Calculated properties

| compound | space group | theory | magnetization M [μB/atom] |
|---|---|---|---|
| orthorhombic CrVO4 (chromium vanadate) | Cmmm, #65 | r2SCAN | 0.50 |
| CsCl-type MnRh | - | PBEsol | 2.02 |